Calculated properties

compound, symmetry, case, theory, remark, result
alpha-Ti, P63/mmc, "V_Ti-mediated Sn_Ti diffusion, path: the lowest for long-range travel within one plane", RPBE, a rival form or path lies close; the same calculation in PBEsol missed its lab check, "lowest principal value of the elastic dipole difference, saddle point minus orientation-averaged ground state (positive = expansive) -5.7 eV; middle principal value of the elastic dipole difference between the transition state and the orientational average of the ground state, positive for expansion -1.1 eV; largest eigenvalue of ΔPij = Pij(saddle) − ⟨Pij(ground state)⟩ averaged over orientations (positive for lattice expansion) 4.1 eV"
V_O defect in the interface region of GeO2 on Ge(001), -, "0.6 Å into the amorphous GeO2 from interface 1, total charge 0, reaction: Ge-Ge + HF → Ge-F + H-Ge", HSE06 hybrid DFT, one path at one site in one model; the bonds that change differ from those named; may include a change elsewhere in the stack; not checked against measurements, EIS relative to neutral site + HF(g) -0.16 eV; ETS relative to neutral site + HF(g) 0.84 eV
"near-interface Si dangling bond with three C back-bonds at SiO2 on both polar faces of 4H-SiC, in model 3", -, "0.7 Å into the 4H-SiC from interface 1, the Si face, (0001), of 4H-SiC against SiO2", HSE06 hybrid DFT, one site in one model; this method failed its lab check, Fermi level above the 4H-SiC VBM at which charge states +1 and 0 have equal formation energy 1.54 eV; Fermi level above the 4H-SiC VBM at which charge states 0 and -1 have equal formation energy 2.84 eV
formation of surface-bound Ti(N(CH3)2)2 and N(CH3)2 fragments from adsorbed Ti(N(CH3)2)3 on the (110) face of Al3Ti terminated by Al atoms, -, -, harmonic transition-state theory on RPBE//rev-vdW-DF2, the program warned about an electronic state, log10 k_fwd (s⁻¹) at 200 °C 0.4; log10 k_fwd (s⁻¹) at 300 °C 2.5; log10 k_fwd (s⁻¹) at 400 °C 3.9; log10 of the reverse reaction rate per site in s⁻¹ at unit coverages and 300 °C -0.5